1. SrSi$_6$N$_8$(010)/KHoS$_2$(0001) heterointerface: r2SCAN+rVV10 with HSE06 band edges (remark: 4f levels left out) valence band discontinuity ΔE$_v$ (positive if higher in SrSi$_6$N$_8$) -2.85 eV, conduction band discontinuity ΔE$_c$ (positive if higher in SrSi$_6$N$_8$) -1.59 eV
2. In(101)/MgB$_2$(10$\bar{1}$1): r2SCAN+rVV10 work of separation (WoS) 1.44 J/m2, shortest interatomic distance across the interface 2.40 Å, ΔΦ (In relative to MgB$_2$) 0.425 eV
3. Li(111)/CuS(0001), lattice match 2: r2SCAN+rVV10 shortest interatomic distance across the interface 2.26 Å
4. HfSc/amorphous ZrO$_2$: r2SCAN with HSE06 band edges (remark: a learned potential made the glass; doubtful) hole barrier height 4.30 eV
5. Cu$_3$NbS$_4$(100)/orthorhombic BaTiO$_3$(100): r2SCAN+rVV10 work of separation (WoS) 0.865 J/m2, shortest interatomic distance across the interface 1.98 Å, dipole potential step across the interface 1.21 eV
6. P42/mnm TiO2(100) on R-3c Al2O3(01-12): r2SCAN+rVV10 with HSE06 band edges valence band discontinuity ΔE$_v$ (positive if higher in TiO$_2$) 0.382 eV, conduction band discontinuity ΔE$_c$ (positive if higher in TiO$_2$) -4.44 eV
7. tetragonal Pt$_3$Al in #127: r2SCAN G-modulus 84 GPa, modulus of elasticity in tension 225 GPa
8. Ru(10$\bar{1}$0) contact on MgTe(10$\bar{1}$0): r2SCAN+rVV10 with HSE06 band edges (remark: this method failed a lab check: a barrier's change between two metals on one substrate) electron barrier height 1.82 eV, hole barrier height 1.30 eV
9. orthorhombic Pt$_6$Cu$_5$Ge in #65: r2SCAN+rVV10 work of adhesion to sapphire(0001) (r2SCAN+rVV10) 1.56 J/m2
10. TbAs(100)/SrS(100): r2SCAN+rVV10 shortest interatomic distance across the interface 2.91 Å, dipole potential step across the interface 1.38 eV
11. Li(111)/LaCd(111), lattice match 4: r2SCAN+rVV10 work of separation (WoS) 1.48 J/m2, shortest interatomic distance across the interface 2.65 Å, ΔΦ (Li relative to LaCd) -0.676 eV
12. Nb(100)–ML InSe interface: r2SCAN+rVV10 (remark: the sheet didn't stay whole) work of separation without relaxation 4.71 J/m2, vertical distance between the monolayer and the surface 1.64 Å, contact work function 3.62 eV, vacuum level with the sheet relative to that without it 1.49 eV
13. Ti$_5$Te$_4$(100)/RuTe$_2$(110): r2SCAN+rVV10 (remark: this method failed a lab check: work of separation) work of separation (WoS) 1.08 J/m2
14. Ni$_2$Si(100)/TaO$_2$(110), lattice match 3: r2SCAN+rVV10 work of separation (WoS) 1.93 J/m2, shortest interatomic distance across the interface 1.86 Å, ΔΦ (Ni$_2$Si relative to TaO$_2$) 0.900 eV
15. V$_3$Sn(111) contact on Cs$_2$ZrCl$_6$(111): r2SCAN+rVV10 with HSE06 band edges (remark: this method failed a lab check: a barrier's change between two metals on one substrate) electron barrier height 0.723 eV, hole barrier height 4.20 eV
16. GeSe(100)/HgCdTe$_2$(100) [zincblende (110)] heterointerface: r2SCAN+rVV10 with HSE06 band edges valence band discontinuity ΔE$_v$ (positive if higher in GeSe) 0.278 eV, conduction band discontinuity ΔE$_c$ (positive if higher in GeSe) 1.18 eV
17. Sn(110)/Pt$_2$Te$_3$(0001), lattice match 2: r2SCAN+rVV10 work of separation (WoS) 0.510 J/m2, shortest interatomic distance across the interface 3.10 Å, ΔΦ (Sn relative to Pt$_2$Te$_3$) -0.176 eV
18. Hg0.25Mg0.75Se/AlSb on GaSb(110): HSE06 + spin-orbit coupling (remark: this method failed a lab check: barrier for electrons) conduction band discontinuity ΔE$_c$ (positive if higher in AlSb) 1.15 eV
19. MnPt(001) contact on Ge(100): r2SCAN+rVV10 with HSE06 band edges (remark: this method failed a lab check: a barrier's change between two metals on one substrate) electron barrier height 0.640 eV, hole barrier height 0.0312 eV
20. amorphous Al$_{0.9}$Ho$_{0.1}$O$_{1.5}$ deposited on GaN: dielectric-dependent PBE0 (remark: a learned potential made the glass; 4f levels left out) calculated insulator bandgap E$_g$ 7.11 eV
21. P-3m1 Hf2N2S(0001) on 4H SiC(0001)A: r2SCAN+rVV10 with HSE06 band edges valence band discontinuity ΔE$_v$ (positive if higher in Hf$_2$N$_2$S) 0.611 eV, conduction band discontinuity ΔE$_c$ (positive if higher in Hf$_2$N$_2$S) -0.781 eV
22. P63/mmc YCuO2(10-10) on Pmc21 InGaN2(110) [wurtzite (10-10)]: r2SCAN+rVV10 work of separation (WoS) 1.36 J/m2, shortest interatomic distance across the interface 1.85 Å, dipole potential step across the interface 0.145 eV
23. IrGe(001)/Ga$_2$AsP(001) [zincblende (100)]: r2SCAN+rVV10 shortest interatomic distance across the interface 2.36 Å, dipole potential step across the interface 0.0924 eV
24. LiPd2Pt in Cmmm: r2SCAN B$_0$ 163 GPa
25. AcOBr(001)/CuAlTe$_2$(001): r2SCAN+rVV10 work of separation (WoS) 0.152 J/m2, shortest interatomic distance across the interface 3.69 Å, dipole potential step across the interface 0.0994 eV
26. Im-3 IrP3(110) on I-42d CuGaSe2(110): r2SCAN+rVV10 work of separation (WoS) 1.45 J/m2, shortest interatomic distance across the interface 2.21 Å, dipole potential step across the interface -0.383 eV
27. Fm-3m NbN(100) on I4/mmm K2HgO2(001): r2SCAN+rVV10 shortest interatomic distance across the interface 2.97 Å, dipole potential step across the interface 1.09 eV
28. amorphous Al$_{0.9}$Sc$_{0.1}$O$_{0.91}$N$_{0.39}$ deposited on 4H-SiC: dielectric-dependent PBE0 (remark: a learned potential made the glass) calculated insulator bandgap E$_g$ 5.35 eV
29. LiCl(100)/SrTiO$_3$(100): r2SCAN+rVV10 work of separation (WoS) 0.530 J/m2, shortest interatomic distance across the interface 1.94 Å, dipole potential step across the interface -0.0475 eV
30. Ge/Si$_{1-x}$Ge$_x$ (x = 0.625) heterojunction, strained to Si (001): HSE06 + spin-orbit coupling conduction band discontinuity ΔE$_c$ (positive if higher in Si$_{0.375}$Ge$_{0.625}$) -0.169 eV, valence band discontinuity ΔE$_v$ (positive if higher in Ge) 0.406 eV, calculated energy gap of Ge 0.455 eV, calculated energy gap of Si$_{0.375}$Ge$_{0.625}$ 0.693 eV
31. Re(10$\bar{1}$0)/CaS(100): r2SCAN+rVV10 shortest interatomic distance across the interface 2.45 Å, dipole potential step across the interface 1.80 eV
32. Al(111)/Pt$_3$Si(11$\bar{1}$): r2SCAN+rVV10 work of separation (WoS) 3.61 J/m2, shortest interatomic distance across the interface 2.42 Å, ΔΦ (Al relative to Pt$_3$Si) -1.37 eV